Compound  Symmetry  Case  Theory  Remark  Result
As4BGa2In  Pm  +1.2% biaxial strain in the (001) plane  DFT (PBEsol)  -  strain energy 3.052 meV/atom; average in-plane stress (tensile positive) 1.849 GPa
Co4NbTi  F-43m  +3% biaxial strain in the (110) plane, other dimensions held  PET-MAD-S 1.6 (machine-learned potential)  -  strain energy 30.14 meV/atom; average in-plane stress (tensile positive) 12.70 GPa
Hf4Zr3Sn  Pmm2  -1% uniaxial strain along [010]  MACE-MPA-0 (machine-learned potential)  -  strain energy 0.939 meV/atom; stress along the uniaxial loading direction (positive for tension) -1.339 GPa
Ge3Zr5  P6_3/mcm  +1% uniaxial strain along [0001]  DFT (PBEsol)  doubtful  strain energy 1.262 meV/atom
O2Si  Imma  -0.8% biaxial strain in the (100) plane  non-SCC DFTB (tight binding)  -  strain energy 1.300 meV/atom; average in-plane stress (tensile positive) -1.430 GPa
NiAs-type FeSe  -  -0.75% biaxial strain in the (0001) plane  PET-OMat-S (machine-learned potential)  -  strain energy 0.833 meV/atom; average in-plane stress (tensile positive) -1.013 GPa
Al2As4Ga3InP2  P1  -1% uniaxial strain along [100]  PET-OMat-S (machine-learned potential)  -  strain energy 0.805 meV/atom; stress along the uniaxial loading direction (positive for tension) -1.040 GPa
Al4C5HfZr  R3m  -2% biaxial strain in the (0001) plane  PET-MAD-S 1.6 (machine-learned potential)  -  strain energy 14.19 meV/atom; average in-plane stress (tensile positive) -9.921 GPa